When the gas-phase dissociative electron attachment e⁻ + GeMe(NMe2) → Ge(NMe2) + CH3⁻ is calculated with CCSD(T)//ωB97X-D3(BJ) (remark: not checked against measurements), the thermodynamic threshold energy at 0 K is 2.67 eV.